Computed values

* Mo [Im-3m], Rh on Mo's site: r2SCAN meta-GGA q_Bader(Rh) -0.96 e, magnetic moment on the Rh atom 0.0 μB, relaxation volume ΔV_rel -1.7 Å3, shortest rhodium-molybdenum distance 2.76 Å
* gas-phase reaction Al(N(CH3)2)2(dmap) → Al(CH3N(CH3)CH2CH(CH2)O)(N(CH3)2) + HN(CH3)2, dmap: 1-dimethylamino-2-propoxide: transition-state theory on PBE0-D3(BJ) with Lindemann falloff (remark: the same calculation in ωB97M-V missed its lab check on main-group rates) log10 of the rate constant in s⁻¹ at 300 °C in 100 Pa of N2 -6.7
* gaseous RuCl3(NH2)⁻, quartet, anion of: amidotrichlororuthenium: ωB97X-D3(BJ) (remark: a ground state's spin is unsure) largest Cl–Ru–N bond angle 180 °
* SrTiO3 with the perovskite structure, epitaxial (110) film, in-plane biaxial strain of 0%, monoclinic Cm, pseudocubic a ≤ b: DFT-LDA (remark: the same calculation in r2SCAN+rVV10 missed its lab check; functionals disagree on how polar it is; the cell is polar, so this may be a frozen ferroelectric's response; its symmetry isn't settled; r2SCAN+rVV10 missed a lab check of how strain shifts anatase's soft mode; omits the quantum motion that keeps real SrTiO3 non-polar) soft-mode wavenumber along a 15 cm^-1, polar soft-mode frequency ω_SM along b 15 cm^-1, soft-mode frequency ω_s in the c direction 15 cm^-1, a-axis soft-mode contribution normalized to the a-axis ionic dielectric constant 0.23, soft-mode fraction of the ionic dielectric constant along b 0.26, relative contribution of the soft mode to the lattice dielectric constant along c 1
* amorphous Si3N4 with 4.3 NH2 and 4.3 NH per nm², carrying the product of Ru(chd)(CO)3 → Ru(chd)(CO)2* + CO, H2 adsorbed, supercell area of 1.16 nm²: transition-state theory on rev-vdW-DF2//r2SCAN+rVV10 (remark: not checked against measurements; one patch of a glass that a learned potential made; the slab has a lower form) Arrhenius activation energy of molecular desorption at 250 °C 0.09 eV, log10 of the rate constant for non-dissociative desorption in s⁻¹ at 150 °C 12.1, log10 of the rate constant for non-dissociative desorption in s⁻¹ at 250 °C 12.3, log10 of the rate constant for non-dissociative desorption in s⁻¹ at 350 °C 12.4, log10 of the rate constant for non-dissociative desorption in s⁻¹ at 450 °C 12.5
* dissociative electron attachment to gas-phase Si(SiH3)F2 yielding F⁻ and Si(SiH3)F: CCSD(T)//ωB97X-D3(BJ) (remark: not checked against measurements) thermochemical reaction threshold ΔE(0 K) 2.04 eV
* amorphous InGaZnO_x (In/Ga/Zn molar ratio 5/1/3), Zn atom (bonded to 4 O; 3.75 Å from the defect) at an O vacancy (charge 0; the missing O was bonded to 2 In and 1 Zn; nearest metals In at 1.4 Å, In at 2.1 Å, Zn at 2.2 Å, In at 3.2 Å and Zn at 3.3 Å): r2SCAN meta-GGA (remark: such values missed their lab check; a learned potential made the glass; the sign means little, as η is near 1) QCC C_Q for Zn-67 14.3 MHz, quadrupole asymmetry parameter η 1
* dissociation of adsorbed HCN into CN* and H* on Si-terminated CoSi2(111): RPBE//rev-vdW-DF2 (remark: not checked against measurements) reaction energy relative to isolated adsorbed species, without coadsorbate interactions 0.26 eV